Calculated properties

crystal, space group, case, theory, remark, result
Si, -, "complex formed by a substitutional N atom and a C interstitial defect, charge -1, C1 symmetry, local vibrational mode: the 3rd highest of 5", HSE06 at r²SCAN's lattice, -, "harmonic wavenumber (64-site cell, one k-point) 683 cm-1"
α-quartz SiO2, P3221, "interstitial H next to interstitial O, charge +1, C1 symmetry, local vibrational mode: the 2nd highest of 3, a bend or wag of H across its bond to O", HSE06 at r²SCAN's lattice, -, harmonic wavenumber 1551 cm-1
otherwise H-terminated Ge(110), -, "band of the bend of SiH bonded to Ge (one mode per cell) at the reacting site after the step SiH3* → SiH* + H2(g) (at two bonded surface atoms (Ge-SiH3 and Ge-H)), cell area 1.4 nm²", GGA-PBEsol, the product may have lower forms, harmonic wavenumber 504 cm-1
(-111) facet of monoclinic HfO2 hydroxylated to 2.3 terminal and 2.3 bridging OH sites per nm², -, "band of the bend of OH bonded to Hf and Zn (the lower in wavenumber of 2 such; one mode per cell) at the reacting site after the step O-H* + ZnEt2 → O-ZnEt* + C2H6, cell area 1.3 nm²", rev-vdW-DF2, such values missed their lab check in r2SCAN+rVV10; the product may have lower forms, harmonic wavenumber 522 cm-1
corundum (Al2O3), -, "N-for-O substitution, charge +3, C1 symmetry, local vibrational mode: the only one", r²SCAN, "its lab check passed, but had no case like this; the structure may be metastable in r2SCAN; may lie within the host's longitudinal optical band", harmonic wavenumber 891 cm-1
gaseous SnF(OH)⁻, -, "doublet, anion of: fluoro(hydroxo)tin", ωB97X-D3(BJ), -, harmonic wavenumber (mode 1 of 6 in ascending order) 176 cm-1; harmonic wavenumber (mode 2 of 6 in ascending order) 203 cm-1; harmonic wavenumber (mode 3 of 6 in ascending order) 450 cm-1; harmonic wavenumber (mode 4 of 6 in ascending order) 505 cm-1; harmonic wavenumber (mode 5 of 6 in ascending order) 771 cm-1; harmonic wavenumber (mode 6 of 6 in ascending order) 3869 cm-1
2H-WSe2, "P63/mmc, No. 194", "complex formed by a P-for-Se substitution and a H interstitial defect, 2H polytype, at the measured lattice, charge 0, C3v symmetry, local vibrational mode: the 2nd highest of 4, a bend or wag of H across its bond to P, 2-fold degenerate", RPBE, -, harmonic wavenumber 623 cm-1
β-Si3N4(0001) with 6.0 NH2 and 6.0 NH per nm², -, "band of the C-H stretch of CH3 bonded to N (the highest in wavenumber of 4 such; one mode per cell) at the reacting site after the step N-H* + Hf(NEtMe)4 → N-Hf(NEtMe)3* + HNEtMe, 1.5 nm² cell", r²SCAN+rVV10, such values missed their lab check in r2SCAN+rVV10; the product may have lower forms, harmonic wavenumber 3112 cm-1; anharmonic wavenumber (Morse estimate) 2973 cm-1; harmonic wavenumber with D in place of H 2299 cm-1
"(OH + H)/GaN(10-10) at full coverage (one OH atop each surface Ga, one H atop each surface N)", -, "band of the antisymmetric Ga-N stretch of NH bonded to three Ga (mixed with the skeletal bend at NH bonded to three Ga; skeletal bend at Ga bonded to three N and O; 11 modes per cell), cell area 1.0 nm²", r²SCAN+rVV10, "less sure, as it couples to atoms that were held", harmonic wavenumber (intensity-weighted mean) 597 cm-1; harmonic wavenumber with D in place of H 553 cm-1
cuprite Cu2O, -, "N-for-O substitution, charge -1, Td symmetry, local vibrational mode: the only one, 3-fold degenerate", RPBE at r²SCAN's lattice, "its lab check passed, but had no case like this", harmonic wavenumber 706 cm-1
4H-SiC, P63mc, "Cl on C's site next to interstitial H, 4H polytype, charge +2, Cs symmetry, local vibrational mode: the 2nd highest of 3, a bend or wag of H across its bond to Si", RPBE at r²SCAN's lattice, the structure may be metastable in r2SCAN, harmonic wavenumber 1374 cm-1
gaseous GeHBr⁻, -, "doublet, anion of: bromogermylene", ωB97X-D3(BJ), -, harmonic wavenumber (mode 1 of 3 in ascending order) 215 cm-1; harmonic wavenumber (mode 2 of 3 in ascending order) 643 cm-1; harmonic wavenumber (mode 3 of 3 in ascending order) 1811 cm-1
gaseous ReOF2⁻, -, "triplet, anion of: difluorooxorhenium", ωB97X-D3(BJ), a ground state's spin is unsure, harmonic wavenumber (mode 1 of 6 in ascending order) 50 cm-1; harmonic wavenumber (mode 2 of 6 in ascending order) 134 cm-1; harmonic wavenumber (mode 3 of 6 in ascending order) 271 cm-1; harmonic wavenumber (mode 4 of 6 in ascending order) 503 cm-1; harmonic wavenumber (mode 5 of 6 in ascending order) 582 cm-1; harmonic wavenumber (mode 6 of 6 in ascending order) 1003 cm-1
beta-Ga2O3, -, "complex formed by a N-for-O substitution and a vacant Ga site, charge +3, at a 4-fold site of Ga and a 3-fold site of O, C1 but nearly Cs symmetry, local vibrational mode: the highest of 3", PBEsol at r²SCAN's lattice, "its lab check passed, but had no case like this; the defect's name may not fit its relaxed structure", harmonic wavenumber 1054 cm-1
gaseous AsHBr, -, name: bromohydridoarsenic, ωB97X-D3(BJ), -, harmonic wavenumber (mode 1 of 3 in ascending order) 322 cm-1; harmonic wavenumber (mode 2 of 3 in ascending order) 768 cm-1; harmonic wavenumber (mode 3 of 3 in ascending order) 2235 cm-1
gaseous RuCl3⁻, -, "quintet, anion of: ruthenium trichloride", ωB97X-D3(BJ), -, harmonic wavenumber (mode 1 of 6 in ascending order) 65 cm-1; harmonic wavenumber (mode 2 of 6 in ascending order) 65 cm-1; harmonic wavenumber (mode 3 of 6 in ascending order) 84 cm-1; harmonic wavenumber (mode 4 of 6 in ascending order) 294 cm-1; harmonic wavenumber (mode 5 of 6 in ascending order) 318 cm-1; harmonic wavenumber (mode 6 of 6 in ascending order) 319 cm-1
H-covered In0.5Ga0.5P(001)-2×2, -, "band of the wag of PH2 bonded to P (one mode per cell) at the reacting site after the step PH3(g) + H* → PH2* + H2(g) (at a surface P atom; with one H on each dimer), cell area 1.3 nm²", rev-vdW-DF2, the product may have lower forms, harmonic wavenumber 692 cm-1